First-principles data

Na5LiB6O12 [C2, #5] | DFT (r2SCAN) | K0 54 GPa
B5C2 [Aea2, #41] | DFT (r2SCAN) | K0 265 GPa
SiTe [Cmc21] | r2SCAN+rVV10 | K0 28 GPa
Ti3Mn4Al [P4/mmm] | DFT (r2SCAN) | K0 52 GPa